DFT results

With r2SCAN, we obtain for the (0001) surface of Nb2V3Cr in R-3m (ending in Nb over Cr and, on the other side, ending in 3 V over Nb) a γ_avg of 3.07 J/m² and a mean surface stress (f_xx + f_yy)/2 (tension positive) of 1.8 N/m.
Calculations on CrV2Ge(100) in P4_2/mmc (top layer half a plane of V, then V2Ge and, on the other side, top layer half a plane of V, then Cr2Ge) with r2SCAN yield a γ_avg of 2.30 J/m² and a mean surface stress (f_xx + f_yy)/2 (tension positive) of 1.0 N/m.
Calculations on GaZr3N(001) in Cmcm (top layer Zr, then N and, on the other side, top layer ZrGa, then Zr) with r2SCAN yield a γ_avg of 2.07 J/m² and a mean surface stress (f_xx + f_yy)/2 (tension positive) of 3.0 N/m.
Calculations on L21 GaTaNi2(111) (top layer Ga, then Ni and, on the other side, top layer Ni, then Ta) with r2SCAN yield a γ_avg of 2.26 J/m² and a mean surface stress (f_xx + f_yy)/2 (tension positive) of 0.6 N/m.
With r2SCAN, we obtain for perovskite-type Rh3SmB(110) (top layer SmRhB, then 2 Rh and, on the other side, top layer 2 Rh, then SmRhB) a γ_avg of 2.18 J/m² and a mean surface stress (f_xx + f_yy)/2 (tension positive) of 1.4 N/m.
Calculations on Al16Pd7Sc6(111) in Fm-3m (top layer 3 Sc, then 3 Al and, on the other side, top layer 3 Al, then Pd4Al2) with r2SCAN yield a γ_avg of 1.45 J/m² and a mean surface stress (f_xx + f_yy)/2 (tension positive) of 1.9 N/m.
Calculations on ZnAgBa(0001) in P-6m2 (top layer Ba, then AgZn and, on the other side, top layer AgZn, then Ba) with r2SCAN yield a γ_avg of 0.63 J/m² and a mean surface stress (f_xx + f_yy)/2 (tension positive) of 0.2 N/m.
With r2SCAN, we obtain for SnHgCu2SeS3(001) in Cm (top layer half a plane of Cu, then 2 S and, on the other side, top layer half a plane of Cu, then SeS) a γ_avg of 0.32 J/m² and a mean surface stress (f_xx + f_yy)/2 (tension positive) of -0.1 N/m.
With r2SCAN, we obtain for PtFe4(110) in I4/m (top layer Fe, then Fe and Fe and, on the other side, top layer Pt, then Fe) a γ_avg of 2.41 J/m² and a mean surface stress (f_xx + f_yy)/2 (tension positive) of 2.5 N/m.
With r2SCAN, we obtain for FeSr2BaO5(013) in Immm (top layer FeO, then O and, on the other side, top layer O, then SrO) a γ_avg of 0.88 J/m² and a mean surface stress (f_xx + f_yy)/2 (tension positive) of 0.0 N/m.
Calculations on RhNbBaAs2(101) in I-4m2 (top layer As, then Rh and, on the other side, top layer As, then Nb) with r2SCAN yield a γ_avg of 1.12 J/m² and a mean surface stress (f_xx + f_yy)/2 (tension positive) of 0.5 N/m.
Calculations on kesterite ZnCu2GeTe4(101) (top layer Te, then Zn and, on the other side, top layer Cu, then Te, Cu, Te and Ge) with r²SCAN+rVV10 yield a γ_avg of 0.54 J/m² and a mean surface stress (f_xx + f_yy)/2 (tension positive) of 0.1 N/m.
With r2SCAN, we obtain for the (001) surface of Y5Rh4Ir in P4/mmm (ending in half a plane of Rh over Y, Rh, Y, Rh, Y and Ir and, on the other side, ending in half a plane of Rh over Y, Rh, Y and Ir) a γ_avg of 1.65 J/m² and a mean surface stress (f_xx + f_yy)/2 (tension positive) of -0.8 N/m.
Calculations on the (110) surface of Ga8BiAs7 in F-43m (ending in Ga over Ga2As4 and, on the other side, ending in Ga4BiAs3 over Ga) with r2SCAN yield a γ_avg of 0.60 J/m² and a mean surface stress (f_xx + f_yy)/2 (tension positive) of 0.7 N/m.
With r2SCAN, we obtain for InMg2SrGe(001) in I4mm (top layer Sr, then Ge and, on the other side, top layer In, then 2 Mg) a γ_avg of 0.94 J/m² and a mean surface stress (f_xx + f_yy)/2 (tension positive) of 1.1 N/m.
Calculations on Sr6Li23(100) in Fm-3m (top layer 4 Li, then 4 Li and Sr and, on the other side, top layer Li3Sr4, then 4 Li) with r2SCAN yield a γ_avg of 0.44 J/m² and a mean surface stress (f_xx + f_yy)/2 (tension positive) of 0.3 N/m.